Simulation summary

Task: estimate the LDA result for BiBr3 [P6322] (-3% biaxial strain in the (0001) plane).
Answer: effective mass of electrons 0.55 m_e

Task: estimate the r2SCAN result for Sr2HfTiO6 [Amm2, no. 38] (remark: doubtful).
Answer: effective mass of electrons 2.82 m_e

Q: What does LDA give for LiNbO3 [C2/m] (+1% uniaxial strain along [010]) (remark: doubtful)?
A: The effective mass of electrons is 1.32 m_e.

Q: What does rev-vdW-DF2 give for NbOCl3 (niobium oxide trichloride) [P42/mnm, no. 136] (pressure: 1.5 GPa)?
A: The effective mass of electrons is 1.05 m_e.

Q: What does PBEsol give for alpha-LiAlO2 [R-3m] (-0.75% biaxial strain in the (0001) plane)?
A: The effective mass of electrons is 0.53 m_e.

Q: What does WC give for an atomically thin sheet of CdF2 (cadmium difluoride) (biaxially strained in plane by +1%)?
A: The effective mass of electrons is 0.56 m_e.

Task: estimate the LDA result for Sr2PbTiO6 [P4mm, no. 99] (shear strain of +4.5% between the [110] and [001] directions) (remark: doubtful: it relaxed to a cell whose proportions differ from the given one's by over 8%).
Answer: effective mass of electrons 0.32 m_e

Task: estimate the PBE+D3(BJ) result for WMo3S6Se2 [Cm] (at 1.5 GPa) (remark: doubtful).
Answer: effective mass of electrons 0.51 m_e

Q: What does LDA give for Ba2ZrSnO6 [P4/mmm] (+1.5% uniaxial strain along [001])?
A: The effective mass of electrons is 0.31 m_e.

Q: What does MS2 give for AlNbO4 (aluminum orthoniobate) [P-4m2, no. 115] (remark: doubtful)?
A: The effective mass of electrons is 0.75 m_e.

Q: What does PBE+D3(BJ) give for CdAl2Te4 [I-4, no. 82] (pressure: 4 GPa)?
A: The effective mass of electrons is 0.27 m_e.

Q: What does PBEsol give for HfTiO4 (hafnium titanate) [C2/m, no. 12] (under biaxial strain of +4.5% in the (001) plane, other dimensions fixed)?
A: The effective mass of electrons is 2.76 m_e.

Q: What does PBEsol give for K3BaSe2Br [P4/mmm]?
A: The effective mass of electrons is 0.34 m_e.

Task: estimate the LDA result for alpha-gallium(III) arsenate (under biaxial strain of +3% in the (11-20) plane).
Answer: effective mass of electrons 0.47 m_e

Q: What does PBEsol give for Al2Ga2P3As [Pm, no. 6] (pressure: 2 GPa) (remark: doubtful)?
A: The effective mass of electrons is 0.30 m_e.

Task: estimate the vdW-DF-C09 result for La2ScInO6 [P21/c, no. 14] (under biaxial strain of +1.2% in the (001) plane).
Answer: effective mass of electrons 0.61 m_e

Q: What does PBEsol give for BaSrNBr [R3m, no. 160] ([0001] axis strained by +2.4%, remaining dimensions unchanged)?
A: The effective mass of electrons is 0.60 m_e.

Task: estimate the LDA result for MgZn4O5 [I-4m2, no. 119] (under biaxial strain of -1.5% in the (100) plane).
Answer: effective mass of electrons 0.17 m_e

Q: What does PBEsol give for MnS (manganous sulfide) [Cmc21, no. 36] (shear strain of +3% between the [100] and [010] directions) (remark: doubtful)?
A: The effective mass of electrons is 1.94 m_e.

Task: estimate the vdW-DF2 result for CsTlF3 [Fm-3m, no. 225].
Answer: effective mass of electrons 0.62 m_e

Task: estimate the PBE result for Mg2TiSnO6 [R3, no. 146].
Answer: effective mass of electrons 0.62 m_e

Task: estimate the r²SCAN+D3(BJ) result for Sb4S3Se3 [Pm] (+1% uniaxial strain along [010]).
Answer: effective mass of electrons 0.39 m_e

Task: estimate the GFN1-xTB (tight binding) result for CSi5N8 [I-4, no. 82] ([001] axis strained by -1.5%, remaining dimensions unchanged).
Answer: effective mass of electrons 0.93 m_e

Q: What does PBEsol give for Ge3Si3N8 [Cc, no. 9] (under biaxial strain of +3% in the (001) plane, other dimensions fixed)?
A: The effective mass of electrons is 0.34 m_e.